1. GaIr₂Y₂ (#71): r2SCAN unscreened Drude plasma frequency ħω_p 3.61 eV, smallest principal value of unscreened ħω_p 2.54 eV, energy of the lowest plasmon mode 12.86 eV, plasmonic FOM (−Re ε/Im ε) at 633 nm 0.03, solar energy absorption of an opaque layer 46 %, T_vis of a 10 nm film 39 %
2. Pt₃IrLa₂Si₄ (#115): r2SCAN unscreened Drude plasma frequency ħω_p 3.95 eV, smallest principal value of unscreened ħω_p 2.31 eV, energy of the lowest plasmon mode 16.41 eV, solar energy absorption of an opaque layer 48 %, T_vis of a 10 nm film 32 %, spectral extent of optical hyperbolicity 0.00 eV
3. Sn₃Rh₄La₂Ge (#115): r2SCAN unscreened Drude plasma frequency ħω_p 3.81 eV, smallest principal value of unscreened ħω_p 2.32 eV, energy of the lowest plasmon mode 12.61 eV, plasmonic FOM (−Re ε/Im ε) at 633 nm 0.00, solar energy absorption of an opaque layer 43 %, T_vis of a 10 nm film 32 %
4. InPd₂Zr₂ (#127): r2SCAN unscreened Drude plasma frequency ħω_p 3.65 eV, smallest principal value of unscreened ħω_p 2.53 eV, energy of the lowest plasmon mode 13.47 eV, solar energy absorption of an opaque layer 43 %, T_vis of a 10 nm film 19 %, spectral extent of optical hyperbolicity 0.00 eV
5. LaNiPdSnSb (P4/nmm): r2SCAN unscreened Drude plasma frequency ħω_p 4.40 eV, smallest principal value of unscreened ħω_p 3.90 eV, energy of the lowest plasmon mode 13.22 eV, plasmonic FOM (−Re ε/Im ε) at 633 nm 0.14, solar energy absorption of an opaque layer 46 %, T_vis of a 10 nm film 36 %
6. filled skutterudite Fe₄LaP₁₂: r2SCAN unscreened Drude plasma frequency ħω_p 1.60 eV, energy of the lowest plasmon mode 22.99 eV, solar energy absorption of an opaque layer 57 %, T_vis of a 10 nm film 22 %, mean imaginary part of the interband dielectric function from 800 to 2500 nm 3.6
7. Fe₃CaSi₂ (#194): r2SCAN unscreened Drude plasma frequency ħω_p 4.46 eV, smallest principal value of unscreened ħω_p 1.64 eV, energy of the lowest plasmon mode 16.57 eV, plasmonic FOM (−Re ε/Im ε) at 633 nm 0.37, solar energy absorption of an opaque layer 45 %, T_vis of a 10 nm film 38 %
8. LaPd2Bi (P63/mmc): r2SCAN unscreened Drude plasma frequency ħω_p 3.91 eV, smallest principal value of unscreened ħω_p 3.26 eV, energy of the lowest plasmon mode 12.18 eV, solar energy absorption of an opaque layer 48 %, T_vis of a 10 nm film 43 %, spectral extent of optical hyperbolicity 0.00 eV